{"formula": "PbRa2O4", "sg": "#139", "xc": "DFT (r2SCAN)", "electron effective mass [electron masses]": 0.41}
{"formula": "TiGe2O6", "sg": "#15", "xc": "DFT (r2SCAN)", "electron effective mass [electron masses]": 3.20}
{"formula": "RbAgThS3", "sg": "Cmcm", "xc": "r2SCAN+rVV10", "electron effective mass [electron masses]": 1.40}
{"formula": "TlZnRhF6", "sg": "Imma", "xc": "DFT (r2SCAN)", "electron effective mass [electron masses]": 2.90}
{"formula": "NpInAgS4", "sg": "#74", "xc": "DFT (r2SCAN)", "electron effective mass [electron masses]": 13.00}
{"formula": "HgLi3Na3Br8", "sg": "#166", "xc": "r2SCAN+rVV10", "electron effective mass [electron masses]": 0.44}
{"formula": "defect spinel Ti3Zn2O8", "xc": "DFT (r2SCAN)", "electron effective mass [electron masses]": 1.00}
{"formula": "CrRbTe2", "sg": "#164", "xc": "r2SCAN+rVV10", "electron effective mass [electron masses]": 0.96}
{"formula": "CsCoSe2O8", "sg": "#2", "xc": "r2SCAN+U", "electron effective mass [electron masses]": 6.20}
{"formula": "SbNSe", "sg": "P21/c", "xc": "r2SCAN+rVV10", "electron effective mass [electron masses]": 0.79}
{"formula": "post-perovskite calcium tin oxide", "xc": "DFT (r2SCAN)", "electron effective mass [electron masses]": 0.36}
{"formula": "NbSrSbO6", "sg": "#163", "xc": "DFT (r2SCAN)", "electron effective mass [electron masses]": 0.98}
{"formula": "MnSrCsCl6", "sg": "#5", "xc": "r2SCAN+U+rVV10", "electron effective mass [electron masses]": 11.00}
{"formula": "NbCs2Se2S", "sg": "#12", "xc": "r2SCAN+rVV10", "electron effective mass [electron masses]": 1.70}
{"formula": "CdNa6I8", "sg": "#225", "xc": "r2SCAN+rVV10", "electron effective mass [electron masses]": 0.46}
{"formula": "Au2CaSr4O8", "sg": "#139", "xc": "DFT (r2SCAN)", "electron effective mass [electron masses]": 0.62}
{"formula": "lead(II) iodate", "sg": "#60", "xc": "r2SCAN+rVV10", "electron effective mass [electron masses]": 0.57}
{"formula": "Ag2HgGeTe3Se", "sg": "Cm", "xc": "r2SCAN+rVV10", "electron effective mass [electron masses]": 0.13}
{"formula": "Rb2SiTe3", "sg": "C2/m", "xc": "r2SCAN+rVV10", "electron effective mass [electron masses]": 0.81}
{"formula": "NaLi2IBr2", "sg": "Cmc21", "xc": "r2SCAN+rVV10", "electron effective mass [electron masses]": 0.38}
{"formula": "TiU3K4N8", "sg": "#5", "xc": "DFT (r2SCAN)", "electron effective mass [electron masses]": 24.00}
{"formula": "digallium triselenide", "sg": "#178", "xc": "r2SCAN+rVV10", "electron effective mass [electron masses]": 0.18}
{"formula": "C11H11BrO2S", "sg": "#2", "xc": "r2SCAN+rVV10", "electron effective mass [electron masses]": 3.70}
{"formula": "FeSb2Se4", "sg": "C2/m", "xc": "r2SCAN+rVV10", "electron effective mass [electron masses]": 1.80}